DFT results

tetragonal PbScY (space group I4/mmm), under biaxial strain of -2.25% in the (001) plane, other dimensions fixed by DFT (PBE) -> DOS near E_F (about ±0.2 eV) 1.349 states/eV per atom, strain energy per atom 12.77 meV atom⁻¹, mean in-plane stress (negative in compression) -3.438 GPa
tetragonal Ti3CaBa2O9 (space group P4/mmm) by DFT (PBEsol) -> volume 12.1 Å3/atom
orthorhombic Al2GaInSb4 (space group Pmm2), at a pressure of 2 GPa by DFT (PBEsol) -> d_max from Sb to its first coordination shell 2.776 angstrom, volume strain ε_V -3.564 %
tetragonal TiZrSr2O6 (space group I4/m) by HSE06 hybrid DFT -> calculated lowest direct band-gap energy E_dir 4.277 eV